Calculated properties

Formula & Symmetry & System & Functional & Result \\
\hline
Sc2Si2O7 & P43212 & (201) surface & r²SCAN & surface energy 1.4 J/m² \\
hexagonal niobium monophosphide & P-6m2, no. 187 & (11-22) face & r²SCAN & work function 3.9 eV \\
orthorhombic MgCdAs4 & F222, no. 22 & (011) face & r²SCAN & surface energy 0.6 J/m² \\
monoclinic Cu2Al2SeS3 & C2, no. 5 & - & r²SCAN & volume 19 Å³ per atom \\
triclinic VW11O33 & P1, no. 1 & - & r2SCAN+U & density 6.98 g/cm³; energy above competing phases 44 meV/atom; states at Fermi level 0.05 per eV per atom \\
Mg3SbN & Pm-3m & - & r2SCAN+rVV10 & magnetic moment 0.0 μB per atom \\
NaP & P212121 & - & r²SCAN & density 2.12 g/cm³; energy above competing phases -21 meV/atom; cohesive energy 2.76 eV/atom \\
orthorhombic gallium orthovanadate & C2221, no. 20 & - & HSE06 & calculated least direct gap 5.04 eV \\
orthorhombic TaNb & Cmmm, no. 65 & (111) face & r²SCAN & surface energy 2.4 J/m² \\
Gd3NTe3 & P21/c & (11-1) surface & r2SCAN+rVV10 & surface energy 0.7 J/m² \\
orthorhombic Li4TiSe4 & Pnma, no. 62 & (100) face & r2SCAN+rVV10 & ionization energy 5.6 eV \\
tetragonal HoCoGa5 & P4/mmm, no. 123 & - & r²SCAN & bulk modulus 99 GPa \\